When trigonal Ba$_3$Mg$_2$Au$_4$Ga$_2$ (space group #164) is calculated with r2SCAN, the partial DOS of Ba 5d states at E$_F$ per eV and Ba atom is 0.65, the partial DOS of Au 5d states at E$_F$ per eV and Au atom is 0.077, the partial DOS of Ga 4s states at E$_F$ per eV and Ga atom is 0.044 and the partial DOS of Ga 4p states at E$_F$ per eV and Ga atom is 1.35.
When hexagonal TiTa$_3$Se$_6$ (space group #182) is calculated with r2SCAN, the partial DOS of Ti 3d states at E$_F$ per eV and Ti atom is 0.99, the partial DOS of Ta 5d states at E$_F$ per eV and Ta atom is 0.12 and the partial DOS of Se 4p states at E$_F$ per eV and Se atom is 0.018.
We ran r2SCAN on Mg4ZrPt5 (space group P4/mmm) and found that its partial DOS of Zr 4d states at E$_F$ per eV and Zr atom is 1.13 and its partial DOS of Pt 5d states at E$_F$ per eV and Pt atom is 0.18.
When CoFeY2Ge2C (space group No. 8) is calculated with r2SCAN, the partial DOS of Y 4d states at E$_F$ per eV and Y atom is 0.42, the partial DOS of Fe 3d states at E$_F$ per eV and Fe atom is 0.68, the partial DOS of Co 3d states at E$_F$ per eV and Co atom is 0.60, the partial DOS of Ge 4s states at E$_F$ per eV and Ge atom is 0.018, the partial DOS of Ge 4p states at E$_F$ per eV and Ge atom is 0.20 and the partial DOS of C 2p states at E$_F$ per eV and C atom is 0.11.
We ran r2SCAN on tetragonal W$_5$As$_4$ (space group #87) and found that its partial DOS of W 5d states at E$_F$ per eV and W atom is 0.50, its partial DOS of As 4s states at E$_F$ per eV and As atom is 0.010 and its partial DOS of As 4p states at E$_F$ per eV and As atom is 0.089.
When tetragonal ScMgPd$_{14}$ (space group #123) is calculated with r2SCAN, the partial DOS of Sc 3d states at E$_F$ per eV and Sc atom is 0.13 and the partial DOS of Pd 4d states at E$_F$ per eV and Pd atom is 1.09.
When Cu5Au6As (space group Immm) is calculated with r2SCAN, the partial DOS of Cu 3d states at E$_F$ per eV and Cu atom is 0.11, the partial DOS of Au 5d states at E$_F$ per eV and Au atom is 0.086, the partial DOS of As 4s states at E$_F$ per eV and As atom is 0.044 and the partial DOS of As 4p states at E$_F$ per eV and As atom is 0.54.
When SrCaAu4 (space group P6/mmm) is calculated with r2SCAN, the partial DOS of Sr 4d states at E$_F$ per eV and Sr atom is 0.32, the partial DOS of Ca 3d states at E$_F$ per eV and Ca atom is 0.22 and the partial DOS of Au 5d states at E$_F$ per eV and Au atom is 0.043.